Simulation summary

r²SCAN predicts that Ac2AgAu3 (space group Pmm2) has an optical absorption per unit volume of a small spherical particle in water between 400 and 700 nm of 42 μm²/μm³ and an optical absorption per unit volume of a small spherical particle in water between 700 and 1350 nm of 3.9 μm²/μm³.
r²SCAN gives DyAl3 (space group Pm-3m) an optical absorption per unit volume of a small spherical particle in water between 400 and 700 nm of 8.8 μm²/μm³ and an optical absorption per unit volume of a small spherical particle in water between 700 and 1350 nm of 5.6 μm²/μm³.
r²SCAN predicts that ScMg3Au12 (space group P4/mmm) has an optical absorption per unit volume of a small spherical particle in water between 400 and 700 nm of 24 μm²/μm³ and an optical absorption per unit volume of a small spherical particle in water between 700 and 1350 nm of 2.4 μm²/μm³.
r²SCAN predicts that Be2Mn (space group P63/mmc) has an optical absorption per unit volume of a small spherical particle in water between 400 and 700 nm of 15 μm²/μm³ and an optical absorption per unit volume of a small spherical particle in water between 700 and 1350 nm of 4.5 μm²/μm³.
r²SCAN gives Al3C3Gd (space group P63/mmc) an optical absorption per unit volume of a small spherical particle in water between 400 and 700 nm of 8.3 μm²/μm³ and an optical absorption per unit volume of a small spherical particle in water between 700 and 1350 nm of 2.3 μm²/μm³.
r²SCAN gives Ag2Al7Zr3 (space group R-3m) an optical absorption per unit volume of a small spherical particle in water between 400 and 700 nm of 11 μm²/μm³ and an optical absorption per unit volume of a small spherical particle in water between 700 and 1350 nm of 4.2 μm²/μm³.
r²SCAN gives Ni3PdY4 (space group Pmm2) an optical absorption per unit volume of a small spherical particle in water between 400 and 700 nm of 19 μm²/μm³ and an optical absorption per unit volume of a small spherical particle in water between 700 and 1350 nm of 5.5 μm²/μm³.
r²SCAN predicts that NbZr (space group Pmmn) has an optical absorption per unit volume of a small spherical particle in water between 400 and 700 nm of 14 μm²/μm³ and an optical absorption per unit volume of a small spherical particle in water between 700 and 1350 nm of 3.7 μm²/μm³.